[HSE06 on r2SCAN+rVV10 geometries] single layer of SnS-type SnTe, biaxial strain of +4%, optimized from a polar starting geometry (remark: not checked against measurements): 2D in-plane polarisation = 283 pC/m, cation effective charge over the full polar displacement = 4.9 e